When the gas-phase electron-impact dissociative ionization e + HfI$_{2}$ → HfI⁺ + I + 2e is calculated with CCSD(T)//ωB97X-D3(BJ) (remark: not checked against measurements; includes a large, rough spin-orbit shift), the reaction threshold energy from thermochemistry at 0 K is 10.57 eV.
We ran transition-state theory on RPBE//r²SCAN+rVV10 on the reaction O-H* + O-SiHCl2* → (O)2SiHCl* + HCl (later ligand exchange; following O-H* + SiHCl3 → O-SiHCl2* + HCl; the grafted Si is bonded to one O of the surface) on a-SiO$_{2}$ with 4.1 OH/nm² (periodic surface cell, 1.45 nm²) (remark: r2SCAN+rVV10 missed its lab check on barriers; one patch of a glass that a learned potential made) and found that its base-10 logarithm of the barrier-crossing rate constant in s⁻¹ at 100 °C is -3.4, its base-10 logarithm of the barrier-crossing rate constant in s⁻¹ at 200 °C is -0.3, its base-10 logarithm of the barrier-crossing rate constant in s⁻¹ at 300 °C is 1.8 and its base-10 logarithm of the barrier-crossing rate constant in s⁻¹ at 400 °C is 3.2.
When a Ga atom (neighbours O at 1.83, 1.86 and 1.89 Å; H at 1.62 Å; nearest metal Ga at 2.81 Å; 1.62 Å from the defect) at an O vacancy holding one H (charge -1; as H on metal; the missing O was bonded to 2 In, 1 Ga and 1 Zn; nearest metals In at 1.5 Å, In at 1.8 Å, In at 2.6 Å, In at 2.8 Å and Ga at 3.4 Å) in non-crystalline In–Ga–Zn oxide with [In]:[Ga]:[Zn] = 2:3:1 is calculated with LAK ΔSCF on r²SCAN geometries (remark: not checked against measurements; a learned potential made the glass; metals trap two of the electrons, and in HSE06 such forms are almost never as stable as charge +1; without the cell's charged background, about 0.2 eV higher per unit of positive charge), the ΔBE(Ga 2p) relative to the Ga mean in the defect-free film is -0.20 eV.
We ran rev-vdW-DF2 on an ordered monolayer of the thiol C11H24OS (R-SH → RS* + ½ H2, R = 11-hydroxyundecyl) on pristine Mo(110) (remark: this kind of calculation missed its lab check) and found that its grafting density giving the lowest per-molecule energy (of 3.58, 4.09 and 4.77) is 3.58 molecules/nm².
We ran harmonic transition-state theory on optB88-vdW//rev-vdW-DF2 on the reaction Mo(NH)* → MoN* + H* on Mo/N-terminated β-Mo2N(001) (remark: the same calculation in rev-vdW-DF2 missed its lab check on barriers; the program warned about an electronic state) and found that its log₁₀ of the forward rate constant k$_{f}$ (s⁻¹) at 200 °C is 4.2, its log₁₀ of the forward rate constant k$_{f}$ (s⁻¹) at 300 °C is 5.7 and its log₁₀ of the forward rate constant k$_{f}$ (s⁻¹) at 400 °C is 6.8.
We ran r²SCAN on Zr on Zn's site in wurtzite ZnO (space group P63mc) (charge +2) (remark: such values missed their lab check) and found that its initial-state E$_{B}$(defective) − E$_{B}$(pristine) for O 1s, averaged over 4 atoms 2.0 Å from the defect center is 1.54 eV and its O 1s binding energy shift relative to defect-free bulk in the initial-state approximation (single atom 3.0 Å from the defect centre) is 1.09 eV.
When HfRhSn (space group P$\bar{6}$2m, no. 189) (r2SCAN-optimized geometry) is calculated with LAK + Boltzmann transport with a constant mean free path (remark: the same calculation in r2SCAN missed its lab check; so anisotropic that a polycrystal's value can lie far from the mean; numerically unsure, as it hardly conducts in one direction), the ordinary low-field Hall coefficient R$_{H}$ for B ∥ a at 295 K (negative for electrons) is 3.12 ×10⁻¹⁰ m³/C, the ordinary weak-field Hall coefficient at 295 K with the field along the c axis (negative for electron-like carriers) is -166 ×10⁻¹⁰ m³/C and the direction-averaged initial slope dρ_H/dB of the ordinary Hall resistivity at 295 K (negative if electron-like) is -53.4 ×10⁻¹⁰ m³/C.
We ran transition-state theory on r²SCAN+rVV10 on the reaction CHO2* → H* + CO2 at a full inhibitor layer of HCOOH (bound by HCOOH → CHO2* + ½ H2; 5.6 per nm²) on bare TiN(100) surface (simulation cell cross-section 1.78 nm²) (remark: this method missed its lab check on layers' densities and losses; a higher saddle may lie on the way) and found that its Arrhenius activation energy E$_{a}$,f of the forward step, T = 250 °C is 2.08 eV, its forward Arrhenius parameter lg(A/s⁻¹) at 250 °C is 14.4, its log10 of the first-order rate constant of the forward reaction in s⁻¹ at 250 °C is -5.7 and its base-10 logarithm of the reverse rate coefficient in s⁻¹ at 250 °C is 12.1.
When H* + MoI$_{4}$* → HI* + MoI$_{3}$* on Si-terminated tetragonal MoSi$_{2}$(112) is calculated with harmonic transition-state theory on RPBE//rev-vdW-DF2 (remark: close to its periodic image, so may depend on the cell's size; further bonds break past the saddle), the log10 of the forward rate constant in site⁻¹ s⁻¹ at 200 °C and unit coverages is -5.7, the log10 of the forward rate constant in site⁻¹ s⁻¹ at 300 °C and unit coverages is -2.4, the log10 of the forward rate constant in site⁻¹ s⁻¹ at 400 °C and unit coverages is -0.1 and the log10 of the reverse rate constant in s⁻¹ at 300 °C, per site at unit coverages is -6.1.
We ran transition-state theory on r²SCAN+rVV10 on MoCl5 adsorbed on a full inhibitor layer of 3-hexyne (bound by hexyne → C6H9* + ½ H2; 3.0 per nm²) on bare Pt(111) (1.67 nm² cell) (remark: not checked against measurements; each molecule is taken to wait as the bound ion; the adsorbed precursor is ionized, so this holds only at about one per cell; with estimated vibrations) and found that its Arrhenius desorption activation energy of the intact molecule at 400 °C is 1.55 eV, its log10 of the prefactor of molecular desorption in s⁻¹ at 400 °C is 16.8, its log10 of the rate coefficient for molecular desorption in s⁻¹ at 250 °C is 1.8, its log10 of the rate coefficient for molecular desorption in s⁻¹ at 400 °C is 5.2 and its log10 of the rate coefficient for molecular desorption in s⁻¹ at 550 °C is 7.3.
When Mg/Ti co-substituted wurtzite AlN with cation-site fractions of 25% Mg and 25% Ti (0 GPa, Al$_{24}$Mg$_{12}$Ti$_{12}$N$_{48}$ quasirandom supercell, single configuration) is calculated with HSE06 on r²SCAN+rVV10 geometries (remark: this method missed its lab check), the computed band-gap energy (counting any defect levels) is 2.50 eV.
When the reaction SiCH3* → CH3* + Si* on Si-terminated CoSi2(111) precovered with 16.1 Si per nm² (cell cross-section 1.12 nm^2) is calculated with harmonic transition-state theory on rev-vdW-DF2 (remark: this method missed its lab check on clean surfaces' barriers), the log₁₀ of the forward rate constant k$_{f}$ (s⁻¹) at 200 °C is -5.4, the log₁₀ of the forward rate constant k$_{f}$ (s⁻¹) at 300 °C is -2.1, the log₁₀ of the forward rate constant k$_{f}$ (s⁻¹) at 400 °C is 0.2 and the log10 of the reverse rate constant in s⁻¹ at 300 °C, per site at unit coverages is -5.0.
When the wet chemical oxidation of the Si-Ge bond in SiGe (cluster model SiH$_{2}$(GeH$_{3}$)-GeH$_{3}$) by aqueous H$_{2}$SO$_{5}$ (+3 explicit H2O, [preassociated etchant] = 1 M, one-step oxidation) is calculated with r²SCAN-D4/SMD//B3LYP-D4 (remark: this method missed its lab check), the relative Gibbs energy of the pre-reactive complex (25 °C, separated reactants as zero) is 31.9 kJ/mol, the Gibbs energy of the transition state relative to the separated reactants (Si-O forms, Ge-O forms, Si-Ge breaks, O-O breaks and 2 H transfers, 25 °C) is 82.9 kJ/mol and the ΔG(separated reactants → product complex) at 25 °C is -403.5 kJ/mol.
When a free-standing (001)-oriented anatase TiO$_{2}$ film (I41/amd, 6 cation layers thick) (bare slab subjected to a biaxial strain of -2%) is calculated with r²SCAN+rVV10 (remark: not checked against measurements), the interlayer spacing between cation layers 1 and 2 (numbered from the surface, averaged over both faces) is 2.393 Å, the interlayer spacing between cation layers 2 and 3 (numbered from the surface, averaged over both faces) is 2.466 Å and the interlayer spacing between cation layers 3 and 4 (numbered from the surface, averaged over both faces) is 2.456 Å.
When interstitial H in non-crystalline In-Ga oxide of metal ratio In:Ga = 1:2 (sample #4 (180 atoms), Fermi level at the CBM, relative to ½H$_{2}$) is calculated with HSE06 (relaxed in HSE06) (remark: a learned potential made the glass; not checked against measurements), the site-minimum formation energy, charge +1 is -1.03 eV and the formation energy E$_{f}$ at the most favorable site for charge -1, with the -1 state restricted to the hydride is 0.52 eV.
We ran CCSD(T)//PBE0-D3(BJ) on the gas-phase reaction SnH3(NCO) → SnH3 + NCO (remark: not checked against measurements) and found that its bond dissociation enthalpy at 298 K is 379.7 kJ/mol.
When the reaction GeCl2(g) + Cl* → GeCl3* (insertion in a surface bond) at a surface Si atom on Cl-terminated Si(111) (slab area 1.15 nm² per cell) is calculated with transition-state theory on HSE06-D3(BJ)//r²SCAN+rVV10 with a ωB97M-V cluster correction (remark: not checked against measurements), the lg(r/s⁻¹) per vacant site for reaction from the gas phase at 400 °C and 1 Torr is -10.1, the lg(r/s⁻¹) per vacant site for reaction from the gas phase at 600 °C and 1 Torr is -7.6, the lg(r/s⁻¹) per vacant site for reaction from the gas phase at 800 °C and 1 Torr is -5.9, the lg(r/s⁻¹) per vacant site for reaction from the gas phase at 1000 °C and 1 Torr is -4.8, the log10 surface reaction rate constant (s⁻¹, from the adsorbed state, 400 °C) is -1.7 and the log10 surface reaction rate constant (s⁻¹, from the adsorbed state, 600 °C) is 1.3.
We ran scalar-relativistic ωB97M-V on an isolated pair of neutral Be and Mo atoms (lowest electronic state found, classical scattering by the repulsive part of the potential, by centre-of-mass energy) (remark: not checked against measurements) and found that its diffusion cross section at 100 eV is 2.20 Å², its diffusion cross section at 300 eV is 1.20 Å², its diffusion cross section at 1000 eV is 0.532 Å² and its diffusion cross section at 3000 eV is 0.216 Å².
We ran r²SCAN + T-matrix and Boltzmann transport on a substitutional sulfur impurity (S$_\text{C}$) in diamond (C) (neutral charge state) (remark: this method missed its lab check) and found that its defect concentration for a 10% reduction in lattice thermal conductivity at 300 K is 9.4e+17 cm⁻³ and its defect concentration for a 50% reduction in lattice thermal conductivity at 300 K is 1.3e+19 cm⁻³.
When hydrogen interstitial defect in amorphous In-Ga-Zn oxide of metal composition In:Ga:Zn = 2:1:2 (average of O sites with first-shell composition In1Zn2) is calculated with r²SCAN (remark: a learned potential made the glass; not checked against measurements), the energy offset from the mean O site, q = +1 is -0.38 eV.
When AlN:Zn,Ti (16.7 and 16.7 cat%, respectively), layered hexagonal structure with the layers fixed flat (0 GPa, Al$_{32}$Zn$_{8}$Ti$_{8}$N$_{48}$ quasirandom supercell, single configuration) is calculated with HSE06 on r²SCAN+rVV10 geometries (remark: not checked against measurements), the valence band offset relative to the wurtzite phase (anion-aligned) is 0.84 eV and the CBO with respect to the wurtzite phase (anion-aligned, positive if higher than in wurtzite) is -0.42 eV.
When a Ga atom (bonded to 5 O; 2.91 Å from the defect) at an O vacancy holding one H (charge -1; as H on metal; the missing O was bonded to 3 Ga; nearest metals Ga at 1.3 Å, Ga at 1.6 Å, Ga at 2.6 Å, Ga at 3.5 Å and Ga at 3.5 Å) in amorphous Ga2O3 is calculated with HSE06 on r²SCAN geometries (remark: such values missed their lab check; a learned potential made the glass; metals trap two of the electrons, and in HSE06 such forms are almost never as stable as charge +1), the ⁷¹Ga QCC (C_Q) is 20.4 MHz.
We ran ωB97M-V/C-PCM//B3LYP-D4 on Si–H bond cleavage by aqueous NH$_{3}$ in Si(OSiH$_{3}$)$_{3}$-H (a cluster model of the native oxide on Si) (3 additional explicit H₂O, etchant at 1 mol L⁻¹, associative reaction path) (remark: this method missed its lab check; the change with temperature is unreliable) and found that its log10 of the per-bond transition state theory rate in s⁻¹ at 80 °C in 1 M etchant is -10.0.
We ran r²SCAN+rVV10 on Ag ad-cluster of 6 atoms on Cu(100) (most stable horizontal arrangement) and found that its shortest Ag-Ag distance in the cluster is 2.74 Å, its shortest distance to a surface Cu atom is 2.54 Å, its Bader charge transfer from the cluster to the support (positive when the cluster loses electrons) is -0.38 e, its cluster net spin magnetic moment from Hirshfeld analysis is 0.0 μB and its E$_{adh}$ (vs. isolated cluster at its as-adsorbed geometry, positive if bound) is 10.54 eV.